Calculated properties

Q: What does r2SCAN+D3(BJ) give for monoclinic SnPt3Se8 (C2/m) ([010]–[100] shear strain: +1.12%)?
A: The calculated smallest direct gap is 0.704 eV.

Q: What does HISS give for monoclinic C4H6N6O3 (C2/c)?
A: The calculated smallest direct gap is 3.947 eV.

Task: estimate the DFT-PBEsol result for Na2SiN2 (C2/m) (on the lattice of Na2CN2).
Answer: calculated smallest direct gap 1.349 eV

Q: What does GW (G0W0@LDA) give for tetragonal RbKBrI (P4/mmm) (remark: doubtful: the result may have an error that comes from the set-up or the analysis)?
A: The calculated smallest direct gap is 6.247 eV.

Task: estimate the DFT-HSE06 result for orthorhombic GaAlPSb (Pmc2_1).
Answer: calculated smallest direct gap 0.922 eV

Task: estimate the DFT-HSE06 result for trigonal BaNbSbO6 (P312).
Answer: calculated smallest direct gap 4.083 eV and median energy of the optical transitions 10.04 eV

Task: estimate the LC-ωPBE result for orthorhombic KTlAu2I4 (I222).
Answer: calculated smallest direct gap 8.042 eV

Q: What does DFT-HSE06 give for monoclinic LiCdInSe3 (Cm) (biaxially strained by +1% in the (010) plane)?
A: The calculated smallest direct gap is 1.958 eV, the hole mass (harmonic mean over directions) is 0.460 m_e, the energy relative to the unstrained cell is 1.116 meV/atom and the mean in-plane stress, positive in tension is 0.654 GPa.

Task: estimate the DFT-HSE06 result for YAuOSe (Cmme).
Answer: calculated smallest direct gap 1.299 eV

Q: What does evGW@r2SCAN give for PbSn2S3 (P-3m1) (on the lattice of PbSn2Se3)?
A: The calculated smallest direct gap is 0.360 eV.

Q: What does SOGGA11-X give for monoclinic Y6ScInN8 (P2/m)?
A: The calculated smallest direct gap is 3.178 eV and the median energy of the optical transitions is 8.441 eV.

Q: What does SCAN+rVV10 give for C14H16N2O6 (P-1) (at 8 GPa)?
A: The calculated smallest direct gap is 1.860 eV.